DFT results

compound	space group	case	theory	atomic volume [Å³ per atom]
MnCuSb	I4̄m2	+2% uniaxial strain along [110]	PET-OMat-S (machine-learned potential)	19.1
WPt6Al6	Cm	-2% biaxial strain in the (001) plane	DFT-PBEsol	15.6